Computed values

We ran r²SCAN on AuInS2 [P63/mmc] and found that its calculated band gap is 1.26 eV.
We ran HSE06 on NaCu3S2 [Cmme] and found that its calculated band gap is 1.39 eV.
We ran r2SCAN+D4 on ordered Sb2Se1.5S1.5 [Pmc21] and found that its formation energy is -0.29 eV per atom.
When NaVBr3 [R3c] is calculated with r2SCAN+U+rVV10, the density is 4.03 g/cm³.
We ran PBE on Be(HF2)F [P212121] and found that its formation energy is -2.57 eV per atom.
We ran r²SCAN on Ag2ZnGeS4 [I-42m] and found that its volume is 21.4 Å³ per atom.
We ran r2SCAN+D4 on montroydite (mercuric oxide) [Pnma] and found that its formation energy is -0.43 eV per atom. When HgO (Pnma) is measured, the formation enthalpy is -90.83 kJ/mol (yellow, orthorhombic, 298 K).
We ran r²SCAN on TlAlTe2 [I4/mcm] and found that its volume is 32.0 Å³ per atom.
When Ba2Si6P6S5 [C2] is calculated with r2SCAN+rVV10, the formation energy is -0.76 eV per atom.
We ran PBE on Li7Al [Im-3m] and found that its density is 0.87 g/cm³, its energy above competing phases is 26 meV/atom, its cohesive energy is 1.87 eV/atom and its states at Fermi level is 0.50 per eV per atom.
We ran r²SCAN on Ca3GeO [Pnma] and found that its formation energy is -1.74 eV per atom.
When KCaSb [P63/mmc] is calculated with r2SCAN+rVV10, the net magnetic moment is 0.00 μB per atom.